Simulation summary

| Crystal | Space group | Method | Remark | Average altermagnetic splitting ⟨ΔE⟩ from HSE06 [eV] |
|---|---|---|---|---|
| Fe₂O(PO₄) | #15 | a study of an altermagnet's splitting in HSE06 (with r2SCAN+U's k-mesh correction) | from a coarse k-mesh | 0.303 |
| lithium iron(III) oxide (LiFeO₂) | #33 | a study of an altermagnet's splitting in HSE06 (with r2SCAN+U's k-mesh correction) | from a coarse k-mesh | 0.022 |
| ScMo(BO₃)₂ | #15 | a test of r2SCAN's magnetic order (no splitting calculated) | not an altermagnet | 0.000 |
| Ni6FeO7 | P63/mmc | a test of r2SCAN+U's magnetic order (no splitting calculated) | not an altermagnet | 0.000 |
| NiAs₂O₄ | #135 | hybrid DFT (HSE06) | - | 0.025 |
| Fe2V2O7 | C2/c | hybrid DFT (HSE06) | - | 0.011 |
| V₂SiO₅ | #70 | hybrid DFT (HSE06) | - | 0.048 |
| InV₃O₈ | #5 | hybrid DFT (HSE06) | - | 0.044 |